| formula | symmetry | case | functional | calculated widest DOS gap near the Fermi level EF [eV] | calculated highest occupied to lowest unoccupied eigenvalue gap [eV] |
|---|---|---|---|---|---|
| HgGa2S2Se2 | C2 | Al substituting for Hg, 1 in 5 | HSE06 hybrid DFT | 2.172 | 0.000 |